First-principles data

Crystal & System & Theory & Remark & E$_{diss}$ at 0 K [eV] \\
\hline
the gas-phase dissociation TaHCl⁺ → TaH + Cl⁺ & - & ωB97M-V//ωB97X-D3(BJ) & not checked against measurements; includes a large, rough spin-orbit shift; a ground state's spin is unsure & 10.26 \\
gas-phase dissociation SiCl3(dmp)⁻ → SiCl2(dmp)⁻ (as loosely held pieces) + Cl & dmp: 3-dimethylaminopropyl & ωB97M-V//ωB97X-D3(BJ) & not checked against measurements & 2.86 \\
gas-phase dissociation Hacac⁺ → CH3C(O)CHC(CH2)OH⁺ (rearranged) + H & parent molecule: acetylacetone (enol) & ωB97M-V//ωB97X-D3(BJ) & not checked against measurements & 3.60 \\
gas-phase dissociation PMe2(OtBu)⁺ → PMe2 + OtBu⁺ (rearranged) & - & ωB97M-V//ωB97X-D3(BJ) & not checked against measurements & 2.02 \\
gas-phase cleavage of the parent ion SiHFI$_{2}$⁺ into the fragment ion SiHI$_{2}$⁺ and atomic F & - & ωB97M-V//ωB97X-D3(BJ) & not checked against measurements & 4.15 \\
MoF$_{4}$Cl + Cl⁺ dissociation channel of isolated MoF$_{4}$Cl$_{2}$⁺ & - & ωB97M-V//ωB97X-D3(BJ) & not checked against measurements & 3.57 \\
WCl$_{5}$⁻(g) → WCl$_{4}$(g) + Cl⁻(g) & - & ωB97M-V//ωB97X-D3(BJ) & not checked against measurements & 2.64 \\
the gas-phase dissociation ZnMe(NHtBu)⁻ → ZnMe⁻ + NHtBu & - & ωB97M-V//ωB97X-D3(BJ) & not checked against measurements; the ion is at best metastable & 2.18 \\
gas-phase fragmentation [C$_{2}$H$_{5}$Br]⁻ (weakly associated fragments) → [CH$_{3}$CHBr]⁻ + H & parent molecule: bromoethane & ωB97M-V//ωB97X-D3(BJ) & not checked against measurements & 3.94 \\
the gas-phase dissociation GeMeI2⁻ → GeMeI⁻ + I & - & ωB97M-V//ωB97X-D3(BJ) & not checked against measurements & 3.21 \\
the gas-phase dissociation RuF3(OH)⁺ → RuF3 + OH⁺ & - & ωB97M-V//ωB97X-D3(BJ) & not checked against measurements & 4.96 \\
gas-phase dissociation ZrCpH⁺ → ZrCp⁺ + H & - & ωB97M-V//ωB97X-D3(BJ) & not checked against measurements & 2.65 \\